Compound	Symmetry	Case	Method	Remark	Result
an isolated pair of neutral P and Kr atoms	-	lowest electronic state found, relative to the separate atoms	scalar-relativistic MP2	not checked against measurements	interaction energy at a separation of 1.8 Å 5.722 eV; interaction energy at a separation of 2 Å 3.374 eV; interaction energy at a separation of 2.2 Å 2.409 eV; interaction energy at a separation of 2.4 Å 1.718 eV; interaction energy at a separation of 2.6 Å 0.962 eV; interaction energy at a separation of 2.8 Å 0.522 eV
ordered Hf0.5Zr0.5O2	Pc	Ga_Hf center, polar orthorhombic phase, Hf and Zr in alternate (001) planes, charge 0, spin 1/2, about C1 symmetry, nucleus: Ga with 6 O at 1.98 to 2.05 Å, part of the defect, 2.03 Å from the atom with the most spin	PBEsol on HSE06 geometries	a lower, rearranged state exists	CQ(⁶⁹Ga) 11.3 MHz; integrated spin magnetization in the atom's Voronoi volume -0.007 electrons